Computed values

Q: What does r²SCAN molecular dynamics give for one impact of a neutral 5 eV Cl atom on monolayer WS2 (incident along the normal, aimed at a point 0.1 Å from the highest W atom, on a line that passes 1.77 Å from S at the top and 1.80 Å from S at the top, slab at 0 K) (remark: not checked against measurements; one trajectory, not a mean)?
A: The kinetic energy of the scattered Cl is 1.91 eV, the fraction of incident energy retained by the reflected Cl is 38.2 %, the angle of reflection θr of Cl relative to the normal is 27 degrees and the θ_scat of reflected Cl (measured from the incident direction) is 153 degrees.